Y2ScAg3S6 (P31m) was studied in r2SCAN meta-GGA, where its bulk elastic modulus equals 68 GPa.